{"compound": "alpha-Fe2O3", "space_group": "R-3c", "method": "UppASD on a fit to orders in HSE06", "Néel temperature that the spin dynamics takes [K]": 1068, "frequency of the highest magnons at 300 K [THz]": 23.8, "width of the highest magnons' line at 300 K [THz]": 1.2}
{"compound": "SnAt2", "space_group": "P-3m1, No. 164", "system": "(01-12) slab", "method": "r2SCAN", "surface energy [J/m²]": 0.10}
{"compound": "hexagonal Laves phase Be2Fe", "method": "r2SCAN", "density [g/cm³]": 4.74, "energy above competing phases [meV/atom]": -88, "cohesive energy [eV/atom]": 4.32, "states at Fermi level [per eV per atom]": 0.27, "observed": "density 4.632 g/cm³ (X-ray density)"}
{"compound": "AlFeLiTe4", "space_group": "Pc, No. 7", "method": "r2SCAN", "density [g/cm³]": 4.73, "energy above competing phases [meV/atom]": 178, "cohesive energy [eV/atom]": 3.05, "states at Fermi level [per eV per atom]": 0.32}
{"compound": "TcVO4", "space_group": "I4_1md, No. 109", "system": "ISPIN = 1", "method": "r²SCAN+U", "shear modulus [GPa]": 121, "Young's modulus [GPa]": 316}
{"compound": "TiNb5Mn9Sn5", "space_group": "I-4", "system": "double counting: fixed, bands: r2scan, kelvin: 600", "method": "r²SCAN+DMFT at 600 K with a fixed double counting", "magnetic ions' share of the states at the poorer edge of the gap by DMFT, taken as 0 if there is no gap or a wide band sets it [%]": 0.00}
{"compound": "NbScMg2O6", "space_group": "R3, No. 146", "method": "G0W0 from r²SCAN, before the exciton", "computed band gap by G0W0, before the exciton [eV]": 6.33}
{"compound": "MnLiO2", "space_group": "I4_1/a, No. 88", "method": "r²SCAN+U", "density [g/cm³]": 4.31, "energy above competing phases [meV/atom]": 16, "observed": "MnLiO2 (orthorhombic, Pmmn): density 4.2 g/cm³"}